compound; case; functional; remark; principal ²⁷Al hyperfine value (smallest in size) [MHz]; principal ²⁷Al hyperfine value (middle in size) [MHz]; principal ²⁷Al hyperfine value (largest in size) [MHz]
AlN; Y_{Al}-N_{i} associate, charge +1, spin 1, about C1 symmetry, nucleus: Al with 4 N at 1.81 to 1.86 Å, 1.81 Å from the atom with the most spin; hybrid DFT (HSE06); the isotropic part lacks core polarization; 5.45; 5.54; 17.5
alpha-Al2O3; Rh_{Al}, charge -2, spin 1, about C3 symmetry, nucleus: Al with 6 O at 1.81 to 2.08 Å, 2.75 Å from the atom with the most spin, mean of 3 alike; hybrid DFT (HSE06); the isotropic part lacks core polarization; -0.75; -3.04; -3.15